We ran DFT (PBE) on MnFe2Co (space group P2/m) (-1% biaxial strain in the (001) plane) and found that its longest Fe bond length in the first coordination shell is 2.480 Å and its strain perpendicular to the (001) plane is 0.805 %.
When Fe₃Co₃Pb₂C₂ (space group Pmmm) (+1% biaxial strain in the (100) plane) is calculated with DFT (PBEsol), the longest Fe bond length in the first coordination shell is 1.957 Å and the strain perpendicular to the (100) plane is -0.634 %.
When Fe₃Li₃Se₄ (space group Cm) (-4.5% biaxial strain in the (001) plane) is calculated with DFT (PBEsol) (remark: doubtful), the longest Fe bond length in the first coordination shell is 2.415 Å.
When MnP-type FeAs (-1.5% biaxial strain in the (001) plane) is calculated with DFT (PBEsol), the longest Fe bond length in the first coordination shell is 2.465 Å and the strain perpendicular to the (001) plane is 1.272 %.
When Mn₂Fe₂PdNi₁₁ (space group Amm2) (-1% biaxial strain in the (100) plane) is calculated with DFT (PBEsol), the longest Fe bond length in the first coordination shell is 2.535 Å and the strain perpendicular to the (100) plane is 1.170 %.
When MnFeCo₂ (space group P2/m) (+3% uniaxial strain along [100]) is calculated with DFT (PBE), the longest Fe bond length in the first coordination shell is 2.550 Å and the mean strain normal to the load axis is -0.653 %.
We ran DFT (PBEsol) on FeGeSi (space group Cmmm) and found that its longest Fe bond length in the first coordination shell is 2.520 Å.
When Fe₂Co₃Ni₃ (space group Pmmm) (-2.4% uniaxial strain along [100]) is calculated with DFT (PBE), the longest Fe bond length in the first coordination shell is 2.535 Å and the mean strain normal to the load axis is 1.022 %.
When MnP-type FeP (space group Pnma) (+2% biaxial strain in the (001) plane) is calculated with DFT (PBEsol) (remark: not the ground state), the longest Fe bond length in the first coordination shell is 2.337 Å and the strain perpendicular to the (001) plane is -1.380 %.
When MnFePtNi (space group Pmmm) (+1.5% uniaxial strain along [100]) is calculated with DFT (PBE), the longest Fe bond length in the first coordination shell is 2.659 Å and the mean strain normal to the load axis is -0.664 %.
When Fe₃CoNi₈ (space group Pmmm) (-1.5% biaxial strain in the (100) plane) is calculated with DFT (PBEsol), the longest Fe bond length in the first coordination shell is 2.472 Å and the strain perpendicular to the (100) plane is 1.701 %.
When Fe₄Co₅Pt (space group Cmmm) (-0.5% uniaxial strain along [001]) is calculated with DFT (PBEsol), the longest Fe bond length in the first coordination shell is 2.829 Å and the mean strain normal to the load axis is 0.164 %.